Calculated properties

amorphous ternary oxide containing gallium and zinc in a mole ratio of 1 to 1, Zn atom (neighbours O at 1.84, 1.86 and 2.05 Å; nearest metal Zn at 2.67 Å; 2.53 Å from the defect) at an O vacancy (charge +2; the missing O was bonded to 2 Ga and 1 Zn; nearest metals Ga at 2.0 Å, Ga at 2.1 Å, Zn at 2.5 Å, Ga at 3.3 Å and Ga at 3.4 Å) / r²SCAN (remark: such values missed their lab check; a learned potential made the glass; the sign means little, as η is near 1) / ⁶⁷Zn C_Q 47.5 MHz / asymmetry parameter η of the electric field gradient tensor 0.94
non-crystalline In–Ga–Zn oxide with [In]:[Ga]:[Zn] = 1:1:2, Zn atom (bonded to 5 O; 3.77 Å from the defect) at interstitial H (charge -1; as H on metal; nearest metals Zn at 1.6 Å, Zn at 1.9 Å, Ga at 2.5 Å, Zn at 2.6 Å and Ga at 3.0 Å) / r²SCAN (remark: such values missed their lab check; a learned potential made the glass; usually not the lowest form at this charge; the sign means little, as η is near 1) / ⁶⁷Zn C_Q -12.2 MHz / asymmetry parameter η of the electric field gradient tensor 0.92
non-crystalline In–Ga–Zn oxide with [In]:[Ga]:[Zn] = 1:3:6, Zn atom (bonded to 4 O at 1.90 to 2.08 Å), defect-free quenched configuration #5 / r²SCAN (remark: such values missed their lab check; a learned potential made the glass) / ⁶⁷Zn C_Q -22.7 MHz / asymmetry parameter η of the electric field gradient tensor 0.83
amorphous ternary oxide containing gallium and zinc in a mole ratio of 5 to 1, Zn atom (bonded to 4 O at 1.86 to 2.06 Å), defect-free quenched configuration #4 / HSE06 on r²SCAN geometries (remark: such values missed their lab check; a learned potential made the glass) / ⁶⁷Zn C_Q -29.9 MHz
amorphous ternary oxide containing gallium and zinc in a mole ratio of 1 to 2, Zn atom (bonded to 4 O; 2.34 Å from the defect) at interstitial H (charge +1; as a hydroxyl; nearest metals Zn at 2.3 Å, Zn at 2.4 Å, Ga at 2.6 Å, Zn at 2.7 Å and Zn at 3.1 Å) / HSE06 on r²SCAN geometries (remark: such values missed their lab check; a learned potential made the glass; includes a lasting rearrangement of the glass) / ⁶⁷Zn C_Q 21.6 MHz
amorphous ternary oxide containing indium and zinc in a mole ratio of 1 to 1, Zn atom (bonded to 4 O at 1.92 to 2.03 Å) (the 3rd highest in coupling of 3 such), defect-free quenched configuration #7 / r²SCAN (remark: such values missed their lab check; a learned potential made the glass) / ⁶⁷Zn C_Q -21.0 MHz / asymmetry parameter η of the electric field gradient tensor 0.71
amorphous In-Ga-Zn oxide (In:Ga:Zn = 3:1:2), Zn atom (bonded to 4 O; 3.99 Å from the defect) at interstitial H (charge -1; as a hydroxyl; nearest metals Ga at 2.3 Å, Zn at 2.6 Å, In at 2.7 Å, Ga at 2.8 Å and In at 2.8 Å) / LAK on r²SCAN geometries (remark: such values missed their lab check; a learned potential made the glass; it may ionize in a larger cell; metals trap two of the electrons, and in HSE06 such forms are almost never as stable as charge +1) / ⁶⁷Zn C_Q 14.1 MHz
non-crystalline In–Ga–Zn oxide with [In]:[Ga]:[Zn] = 2:3:1, Zn atom (bonded to 5 O at 1.94 to 2.42 Å), defect-free quenched configuration #3 / r²SCAN (remark: such values missed their lab check; a learned potential made the glass) / ⁶⁷Zn C_Q 19.8 MHz / asymmetry parameter η of the electric field gradient tensor 0.61
non-crystalline In–Ga–Zn oxide with [In]:[Ga]:[Zn] = 2:1:3, Zn atom (bonded to 4 O; 3.95 Å from the defect) at an O vacancy holding one H (charge +1; as H on metal; the missing O was bonded to 3 In and 1 Zn; nearest metals In at 2.0 Å, In at 2.1 Å, Zn at 2.5 Å, In at 2.6 Å and Zn at 3.2 Å) / HSE06 on r²SCAN geometries (remark: such values missed their lab check; a learned potential made the glass) / ⁶⁷Zn C_Q -25.8 MHz
amorphous ternary oxide containing gallium and zinc in a mole ratio of 1 to 5, Zn atom (bonded to 4 O at 1.94 to 2.03 Å) (the higher in coupling of 2 such), defect-free quenched configuration #7 / r²SCAN (remark: such values missed their lab check; a learned potential made the glass) / ⁶⁷Zn C_Q 22.4 MHz / asymmetry parameter η of the electric field gradient tensor 0.35
amorphous ternary oxide containing indium and zinc in a mole ratio of 1 to 2, Zn atom (bonded to 4 O; 3.81 Å from the defect) at an O vacancy holding one H (charge +1; as H on metal; the missing O was bonded to 3 Zn; nearest metals Zn at 1.7 Å, Zn at 1.8 Å, Zn at 2.7 Å, Zn at 2.9 Å and Zn at 3.2 Å) / r²SCAN (remark: such values missed their lab check; a learned potential made the glass; the sign means little, as η is near 1) / ⁶⁷Zn C_Q 15.0 MHz / asymmetry parameter η of the electric field gradient tensor 0.99
amorphous In-Zn oxide (In:Zn = 1:3), Zn atom (bonded to 4 O; 3.98 Å from the defect) at interstitial H (charge +1; as a hydroxyl; nearest metals Zn at 2.3 Å, Zn at 2.4 Å, In at 2.6 Å, In at 2.8 Å and In at 2.9 Å) / LAK on r²SCAN geometries (remark: such values missed their lab check; a learned potential made the glass) / ⁶⁷Zn C_Q 24.4 MHz
amorphous ternary oxide containing indium and zinc in a mole ratio of 2 to 1, Zn atom (bonded to 4 O; 2.42 Å from the defect) at two interstitial H from a split H2 (charge 0; as one H on metal and a hydroxyl; the metals nearest to either H are Zn at 1.6 Å, Zn at 2.4 Å, In at 2.5 Å, Zn at 2.6 Å and In at 2.7 Å) / r²SCAN (remark: such values missed their lab check; a learned potential made the glass) / ⁶⁷Zn C_Q -13.4 MHz / asymmetry parameter η of the electric field gradient tensor 0.35
amorphous ternary oxide containing gallium and zinc in a mole ratio of 2 to 1, Zn atom (bonded to 6 O; 3.82 Å from the defect) at interstitial H (charge -1; as H on metal; nearest metals Ga at 1.7 Å, Zn at 1.8 Å, Ga at 2.2 Å, Zn at 3.0 Å and Ga at 3.1 Å) / HSE06 on r²SCAN geometries (remark: such values missed their lab check; a learned potential made the glass; usually not the lowest form at this charge) / ⁶⁷Zn C_Q 9.4 MHz
amorphous In-Ga-Zn oxide (In:Ga:Zn = 1:4:1), Zn atom (bonded to 4 O; 3.13 Å from the defect) at an O vacancy holding one H (charge -1; as H on metal; the missing O was bonded to 1 In, 1 Ga and 1 Zn; nearest metals Zn at 2.2 Å, Ga at 2.2 Å, In at 2.5 Å, Ga at 2.8 Å and Zn at 3.1 Å) / LAK on r²SCAN geometries (remark: such values missed their lab check; a learned potential made the glass; it may ionize in a larger cell; metals trap two of the electrons, and in HSE06 such forms are almost never as stable as charge +1) / ⁶⁷Zn C_Q -17.9 MHz
non-crystalline In–Ga–Zn oxide with [In]:[Ga]:[Zn] = 1:3:2, Zn atom (bonded to 4 O at 1.92 to 2.11 Å), defect-free quenched configuration #6 / HSE06 on r²SCAN geometries (remark: such values missed their lab check; a learned potential made the glass) / ⁶⁷Zn C_Q 19.9 MHz
amorphous In-Zn oxide (In:Zn = 1:5), Zn atom (neighbours O at 1.94, 1.95 and 2.02 Å; H at 1.77 Å; nearest metal Zn at 2.70 Å; 1.77 Å from the defect) at an O vacancy holding one H (charge +1; as H on metal; the missing O was bonded to 4 Zn; nearest metals Zn at 1.9 Å, Zn at 1.9 Å, Zn at 2.1 Å, Zn at 2.6 Å and Zn at 3.2 Å) / HSE06 on r²SCAN geometries (remark: such values missed their lab check; a learned potential made the glass) / ⁶⁷Zn C_Q 20.3 MHz / asymmetry parameter η of the electric field gradient tensor 0.04
non-crystalline In–Ga–Zn oxide with [In]:[Ga]:[Zn] = 5:1:3, Zn atom (bonded to 5 O; 3.29 Å from the defect) at an O vacancy holding one H (charge +1; as H on metal; the missing O was bonded to 2 In and 2 Zn; nearest metals Zn at 1.9 Å, Zn at 2.0 Å, In at 2.2 Å, In at 2.4 Å and Ga at 3.3 Å) / r²SCAN (remark: such values missed their lab check; a learned potential made the glass) / ⁶⁷Zn C_Q -17.5 MHz / asymmetry parameter η of the electric field gradient tensor 0.72
amorphous In-Zn oxide (In:Zn = 5:1), Zn atom (bonded to 4 O; 3.33 Å from the defect) at an O vacancy holding one H (charge -1; as H on metal; the missing O was bonded to 3 In; nearest metals In at 1.9 Å, In at 2.0 Å, In at 3.4 Å, In at 3.5 Å and Zn at 3.5 Å) / r²SCAN (remark: such values missed their lab check; a learned potential made the glass; it may ionize in a larger cell; metals trap two of the electrons, and in HSE06 such forms are almost never as stable as charge +1) / ⁶⁷Zn C_Q 36.5 MHz / asymmetry parameter η of the electric field gradient tensor 0.15